Calculated properties

formula & symmetry & theory & remark & energy relative to the composition-weighted average of KInTe2 and NaInTe2 in their I4/mcm forms [meV/atom] \\
\hline
ordered K0.5Na0.5InTe2 & #97 & PBEsol+D3(BJ) & doubtful: it includes the strain energy of another functional's geometry & 6.203 \\